First-principles data

rev-vdW-DF2//r²SCAN+rVV10 run on bare W(110), reaction [C2H5O]* + MoO2Cl2 → Cl* + [C2H5O]MoO2Cl* at a full inhibitor layer of ethanol (bound by EtOH → C2H5O* + ½ H2; 6.7 per nm²), less one molecule per cell,, 1.48 nm² cell (remark: not checked against measurements; other bonds change too; the reference layer relaxed to a lower form) finished: reaction energy (from the separated reactants to the adsorbed products) = -3.83 eV, reaction energy (from the separated reactants to the separated products) = -0.39 eV
transition-state theory on r²SCAN+rVV10 run on non-crystalline HfO2 with 6.7 surface OH groups per square nanometer, reaction O-H* + SiH3Cl → O-SiH3* + HCl, 10 Pa gas pressure, 1.19 nm² cell (remark: this method missed its lab check on sticking probabilities; a lower path may exist; one patch of a glass that a learned potential made; other bonds change too) finished: log10 of the net rate per site in s⁻¹, ignoring competing reactions (150 °C) = -3.7, log10 of the net rate per site in s⁻¹, ignoring competing reactions (250 °C) = -2.9, log10 of the net rate per site in s⁻¹, ignoring competing reactions (350 °C) = -2.4, log10 of the net rate per site in s⁻¹, ignoring competing reactions (450 °C) = -2.0
transition-state theory on r²SCAN+rVV10 run on non-crystalline SiO2 with 4.1 surface OH groups per square nanometer, reaction Mo(CO)6 → Mo(CO)5* + CO at a full inhibitor layer of (dimethylamino)dimethyl(octyl)silane (bound by SiMe2(nOct)(NMe2) + H* → SiC10H23* + C2H7N; 2.8 per nm²), 10 Pa gas pressure, 1.45 nm² cell (remark: not checked against measurements; a higher saddle may lie on the way; an unconfirmed saddle; one patch of a glass that a learned potential made; the slab has a lower form; with estimated vibrations) finished: Arrhenius activation energy of the reaction from the adsorbed state (250 °C) = 2.83 eV, log10 of the prefactor of the reaction from the adsorbed state in s⁻¹ (250 °C) = 12.1, log10 of the rate constant of the reaction from the adsorbed state in s⁻¹ (250 °C) = -15.2, log10 of the reverse rate constant in s⁻¹ (250 °C) = 11.0, log10 of the reaction probability per collision (250 °C) = -25.3
r²SCAN+rVV10 run on bare TiN(100), reaction [C3H4F3S]* + MoCl5 → Cl* + [C3H4F3S]MoCl4 at a full inhibitor layer of CF3C2H4SH (bound by CF3C2H4SH → C3H4SF3* + ½ H2; 5.6 per nm²), less one molecule per cell,, 1.78 nm² cell (remark: not checked against measurements; in the adsorbed product the ligand only bridges to the surface; other bonds change too) finished: reaction energy (from the separated reactants to the adsorbed products) = -1.70 eV
transition-state theory on rev-vdW-DF2//r²SCAN+rVV10 run on clean Cu(100) surface, reaction Ru(EtCp)2 → C14H17Ru* + H* (by C-H scission; Ru(EtCp)2 = bis(ethylcyclopentadienyl)ruthenium) at a full inhibitor layer of aniline (bound by aniline → C6H6N* + ½ H2; 3.9 per nm²), less one molecule per cell,, 10 Pa gas pressure, 1.01 nm² cell (remark: not checked against measurements; the inhibitors move aside, over an unknown barrier; with estimated vibrations) finished: log10 of the reverse rate constant in s⁻¹ (250 °C) = 6.7, log10 of the reaction probability per collision (250 °C) = -10.8
transition-state theory on optB88-vdW//r²SCAN+rVV10 run on clean Ru(0001) surface, reaction [C4H8S]H* + RuO4 → [C4H8S]ORuO2(OH)* at a full inhibitor layer of butanethiol (bound by BuSH → C4H9S* + ½ H2; 5.7 per nm²), 10 Pa gas pressure, 1.57 nm² cell (remark: not checked against measurements; each molecule is taken to wait as the bound ion; the adsorbed precursor is ionized, so this holds only at about one per cell; with estimated vibrations) finished: log10 of the net rate per site in s⁻¹, ignoring competing reactions (350 °C) = -1.7